DFT results

Calculations on Rh12Ba2Sb7 (No. 174) with r2SCAN, harmonic yield a r2SCAN rms vibrational amplitude of Sb per Cartesian direction at 298 K of 0.0892 angstrom.